interstitial F near the Si₄O₅N₂/Si(001) interface, z = 0.6 Å into a-Si₄O₅N₂ (z = 0 at interface 2), nearest bonded atoms 1 Si at q = +1 and 1 Si at q = -1 | TASK (remark: one site in one model; shallow levels aren't counted; includes a wider rearrangement of the stack; its rebonding leaves an atom further out short of a bond) | stable charge state q for EF = EV (Si): 1 e | q(EF = EC), Si: 0.00 e
complex of hydrogen with silicon-site phosphorus close to where HfO₂ meets (001)-oriented Si, 0.4 Å below the upper HfO₂/Si(001) interface (interface 1), in the Si | r²SCAN (remark: one site in one model; shallow levels aren't counted; the passivant doesn't stay bonded at the defect; includes a wider rearrangement of the stack) | stable charge state q for EF = EV (Si): 2 e | q(EF = EC), Si: -2 e
O vacancy near the interface of ZrO₂/SiO₂ on Si(001), 0.1 Å into amorphous ZrO₂ from interface 3 (the second SiO₂/ZrO₂ interface), site bonded to 1 Si + 2 Zr | HSE (remark: one site in one model; shallow levels aren't counted; a lower structure may be missing) | stable charge state q for EF = EV (Si): 2 e | q(EF = EC), Si: 0.00 e
N on Si's site near the interface of nitrided SiO2 on Si(001), 7.6 Å from interface 1 on the Si side | HSE (remark: one site in one model; shallow levels aren't counted) | stable charge state q for EF = EV (Si): 1 e | q(EF = EC), Si: -1 e
missing O atom near the interface of a HfSiO₄ film on Si(001), HfSiO₄/Si(001) interface 1 (upper Si face), 4.0 Å into the a-HfSiO₄, site coordinated by 2 Hf and 1 Si | TASK (remark: one site in one model; shallow levels aren't counted) | stable charge state q for EF = EV (Si): 1 e | q(EF = EC), Si: 0.00 e
interstitial H near the Si₃N₄/Si(111) interface, z = 3.1 Å into a-Si₃N₄ (z = 0 at interface 2), nearest bonded atoms 2 Si at q = +1 and 1 Si at q = -1 | TASK (remark: one site in one model; shallow levels aren't counted; includes a wider rearrangement of the stack; its depth differs with its charge) | stable charge state q for EF = EV (Si): 1 e | q(EF = EC), Si: -1 e